DFT results

Compound & Space group & System & Functional & Result \\
\hline
Mg2ScTiIr2Zn2 & P-4m2 & on the lattice of Mg2TiVIr2Zn2 & SOGGA & average DOS within approximately ±0.2 eV of the Fermi level 0.605 states/eV per atom \\
Ca3Zn2CdS3Se3 & Cm & - & optB88-vdW & calculated bandgap energy 1.58 eV \\